First-principles data

| crystal | case | method | result |
|---|---|---|---|
| second transition state in the aqueous oxidation of the Ge-H bond of Ge(OH)3-H by HO2⁻ | 3 further explicit waters, etchant at 1 mol/L, multistep oxidation; at this point: H-O forms, Ge-H breaks and O-O breaks | B3LYP-D4/C-PCM | Ge–H distance to the leaving group 1.653 Å; imaginary-mode frequency νi (magnitude) 860 1/cm |
| transition state in the aqueous cleavage of the Ge-H bond of GeH(GeH3)2-H (a cluster model of germanium) by F⁻ | 3 further explicit waters, etchant at 1 mol/L, direct path with no adduct; at this point: Ge-F forms, Ge-H breaks and H transfer | B3LYP-D4/C-PCM | Ge–H distance to the leaving group 2.101 Å; imaginary-mode frequency νi (magnitude) 565 1/cm; forming Ge–F bond distance 1.903 Å; angle of the bond being formed to the leaving-group bond 177 ° |
| gas-phase insertion pathway from GeH4 + GeH2 to GeH3GeH3 | - | ωB97X-D3(BJ) | R_Ge–H (reacting bond in reactant 1) 1.53 Å; first-reactant Mayer bond order for the Ge–H bond that undergoes reaction 0.96; Hirshfeld charge of Ge in the first reactant 0.24 e |
| the transition state in the aqueous oxidation of the Ge-H bond of Ge(GeH3)2(SiH3)-H (a cluster model of SiGe) by H2O2 | 3 further explicit waters, etchant at 1 mol/L, one-step oxidation; at this point: Ge-O forms, H-O forms, Ge-H breaks, O-O breaks and 4 H transfers | B3LYP-D4/C-PCM | Ge–H distance to the leaving group 1.668 Å; imaginary-mode frequency νi (magnitude) 851 1/cm; forming Ge–O bond distance 2.959 Å; angle of the bond being formed to the leaving-group bond 9 ° |
| gaseous GeHBr3 | - | PBE0-D3(BJ) | coordination bond length Ge-H, central atom to ligand 1.520 Å; coordination bond length Ge-Br, central atom to ligand 2.280 Å; intrinsic atomic orbital charge on the central Ge 0.70 e; atoms-in-molecules (AIM) charge of the central Ge atom 1.57 e |
| gaseous GeH(OH)2 | name: hydridodihydroxogermanium | ωB97X-D3(BJ) | center–ligand internuclear distance R(Ge–H) 1.561 Å; minimum center–ligand bond length r(Ge–O) 1.774 Å; longest center-to-ligand Ge–O distance 1.790 Å; smallest H–Ge–O valence angle 105 °; ∠(H–Ge–O)_max 111 °; angle O-Ge-O 103 ° |
| gaseous GeH3(iPr) | - | PBE0-D3(BJ) | coordination bond length Ge-H, central atom to ligand 1.533 Å; coordination bond length Ge-C, central atom to ligand 1.962 Å; intrinsic atomic orbital charge on the central Ge 0.47 e; atoms-in-molecules (AIM) charge of the central Ge atom 1.40 e |
| gaseous GeHF3 | - | PBE0-D3(BJ) | coordination bond length Ge-H, central atom to ligand 1.507 Å; coordination bond length Ge-F, central atom to ligand 1.702 Å; intrinsic atomic orbital charge on the central Ge 1.69 e; atoms-in-molecules (AIM) charge of the central Ge atom 2.37 e |